Computed values

Pt$_{3}$Zn$_{3}$Bi$_{2}$ (Pmm2) was studied in PET-OMat-S (machine-learned potential), where its lowest optical phonon at the zone centre (negative if imaginary) equals 11.45 cm⁻¹.
ordered Cs$_{1.5}$K$_{0.5}$AgAs (Pm) was studied in DFT-PBE, where its lowest optical phonon at the zone centre (negative if imaginary) equals 36.49 cm⁻¹.